- monoclinic Ta2NbC3 [C2/m], S replacing C (site 2 of 2), 1 in 15: PBE (remark: doubtful: it includes the strain energy of another functional's geometry) ΔE_sub 1.1 eV
- AgAl6 [C2/m]: PBEsol mean density of states in a window of roughly ±0.4 eV centred on EF 0.381 states/eV per atom
- monoclinic BiSbTe3 [P2_1/m], nanosheet, 2 layers: HSEsol calculated Eg (direct) 0.729 eV
- wurtzite SnC [P63mc]: r2SCAN cell volume per atom 16 Å³/atom